Calculated properties

Compound; Space group; System; Theory; Remark; Result; measured
NiPd₃Al₄Pb₄ intermetallic; P4̄3m; -; PET-OMat-S (machine-learned potential); -; formation energy from the elements -0.21 eV atom⁻¹; -
Ti2NiPd; Cmmm; -; HSE12; -; calculated VBM–CBM gap 0.00 eV; -
Sb6TeSe3; Pm; -; PET-MAD-S 1.6 (machine-learned potential); -; compression modulus 44 GPa; -
Sc₂Au₂Zn₃ intermetallic; C2/m; neutral interstitial zinc, 28-atom cell, from the pure elements; r2SCAN+SOC; doubtful: it includes the strain energy of another functional's geometry; E_form 0.71 eV; -
iridium germanide IrGe₂; Fm3̄m; (110) face, 16.7 Å film; hybrid DFT (HSE06); -; calculated VBM–CBM gap 0.00 eV; -
cadmium mercury zinc selenide Cd₃Hg₂ZnSe₆; Pm; antimony-for-selenium substitution (site 5 of 6), 1 in 12; hybrid DFT (HSE06); doubtful: the run may have ended in a false, metastable or unconverged electronic or spin state; "calculated widest band gap in the vicinity of the Fermi level 0.341 eV; calculated HOMO-LUMO energy gap ΔEHL 0.000 eV; M_tot per cell 0.000 μB; max. atomic spin moment ms 0.000 μB"; -
Y2CS; R-3m; P substituting for C, 1 in 7; DFT (PBEsol); -; density of states within about 0.4 eV of the Fermi energy 0.115 states/eV per atom; -
CaAgZn₄ intermetallic; F4̄3m; strontium-for-calcium substitution, 1 in 4; DFT (r2SCAN); -; density of states within about 0.4 eV of the Fermi energy 0.373 states/eV per atom; -
Ga3Bi; P63/mmc; -; DFT (PBEsol); -; "cell parameter a 6.612 Å; cell length c 4.614 Å"; -
molybdenum platinum silicide MoPt₂Si₃; Pmc2₁; cobalt-for-platinum substitution (10-fold site), 1 in 8; DFT (PBEsol); -; density of states within about 0.4 eV of the Fermi energy 0.214 states/eV per atom; -
beta-cristobalite SiO2; I-42d; -; hybrid DFT (HSE06); -; "Voigt–Reuss–Hill shear modulus 32.43 GPa; aggregate Young's modulus Y (VRH) 68.61 GPa; single-crystal elastic constant C11 94.79 GPa; single-crystal elastic constant C12 -47.28 GPa; single-crystal elastic constant C13 16.68 GPa; single-crystal elastic constant C33 95.21 GPa"; "SiO2 (amorphous): Young's modulus 70 GPa (bulk); SiO2 (quartz, P3121): shear modulus 29.47 GPa (single crystal, effective shear modulus of the quartz crystal microbalance plate, not an isotropic average)"
Hf₆CN; P3̄1c; -; DFT-LDA; -; density of states within about 0.4 eV of the Fermi energy 0.767 states/eV per atom; -